Calculated properties

GGA-PBEsol gives TiNb$_{3}$C$_{2}$P$_{2}$ [P3m1, no. 156] a C$_{33}$ of 405.9 GPa, a C$_{44}$ of 209.8 GPa, a polycrystalline Poisson's ratio ν (Hill average) of 0.230, a longitudinal acoustic velocity (polycrystalline average) of 8.149 km s⁻¹, a S-wave velocity of the polycrystalline material of 4.826 km s⁻¹ and a Debye temperature from elastic constants of 676.1 K. r2SCAN meta-GGA predicts that Lu$_{2}$C$_{3}$N$_{6}$ [R-3c, no. 167] (uniaxial strain ε = +0.8% along [1-100]) has a lowest optical phonon frequency at Γ (imaginary shown as negative) of 51.82 cm⁻¹, a mean electronic dielectric constant ε$_{∞}$ of 3.625 and an orientationally averaged refractive index in the long-wavelength limit of 1.904. r2SCAN-L gives NbVAl$_{6}$ [P4/mmm, no. 123] a heat of formation of -0.40 eV per atom. r2SCAN meta-GGA predicts that In2B2P3As [P-4m2] (remark: without LO-TO splitting) has a maximum zone-center phonon frequency (no LO-TO splitting) of 641 cm⁻¹. SevenNet-0 (machine-learned potential) predicts that CsBaSrO6I [R3] has an arithmetic mean of the Voigt and Reuss shear moduli of 20.24 GPa, an E$_{Hill}$ of 53.56 GPa, a C$_{11}$ of 78.63 GPa, a C$_{12}$ of 30.80 GPa, a C$_{13}$ of 36.60 GPa and a C$_{33}$ of 90.29 GPa. M06 gives ZnGa2SiN4 [I-42m] a computed lowest direct bandgap of 4.626 eV. TM gives Pb$_{5}$SnS$_{5}$Te [P3m1, no. 156] a cell volume per atom of 27.4 Å3/atom. v2-sregTM predicts that CsRbCa2Sb2 [P4mm] (remark: doubtful) has an electron effective mass of 0.26 m₀. MS-PBEl gives CrB-type YGe a mean density of states in a window of roughly ±0.2 eV centred on E$_{F}$ of 0.487 states/eV per atom and a mean magnitude of the group velocity on the Fermi surface of 4.771 10⁵ m/s. HSE06 hybrid DFT predicts that Mg$_{2}$Pb$_{4}$S$_{3}$Se$_{3}$ [Cm, no. 8] has an a of 21.71 Å, a unit cell dimension b of 4.106 Å, a c of 7.086 Å, a D$_{calc}$ of 6.724 g/cc, a mean NN distance of 2.839 Å and a conventional unit-cell parameter β of 108.9 degrees. GGA-PBEsol gives CdBr$_{3}$ [C2, no. 5] a heat of formation of -0.76 eV per atom. r2SCAN meta-GGA predicts that PdCuGa$_{2}$ [P4/mmm, no. 123] has a heat of formation of -0.28 eV per atom.